{"compound": "t-Hf0.5Zr0.5O2 (112) slab in vacuum (P42/nmc, 8 cation layers)", "system": "1 HF adsorbed on each side of the slab per 37 Å² cell, Hf and Zr on alternating planes, indexed to a 3.6 × 3.6 × 5.2 Å bulk cell", "method": "HSE06 on r2SCAN+rVV10 geometries", "remark": "not checked against measurements; it may have no barrier to the lower form; only metastable", "surface energy (mean of both faces, relative to the crystal and free HF at 0 K) [J/m2]": 0.3, "energy relative to the bulk monoclinic (P21/c) phase and free HF at 0 K [meV per cation]": 222.6}
{"compound": "t-ZrO2 (112) slab in vacuum (P42/nmc, 8 cation layers)", "system": "1 adsorbed H2O per face per 37 Å² surface unit cell, indices based on a 3.6 × 3.6 × 5.2 Å unit cell", "method": "r2SCAN+rVV10", "remark": "this method missed its lab check; it may have no barrier to the lower form; only metastable", "surface energy (mean of both faces, relative to the crystal and free H2O at 0 K) [J/m2]": 0.9, "energy change from the bare film (per H2O taken up, negative if favorable) [eV]": -2.386}
{"compound": "freestanding (111)-oriented monoclinic HfO2 (P21/c) thin film with a thickness of 10 cation layers", "system": "clean surface", "method": "PBEsol on r2SCAN+rVV10 geometries", "remark": "not checked against measurements", "surface energy (mean of both faces) [J/m2]": 1.4, "energy relative to the bulk monoclinic (P21/c) phase [meV per cation]": 212.3, "magnitude of the difference between its faces' vacuum levels [eV]": 0.00}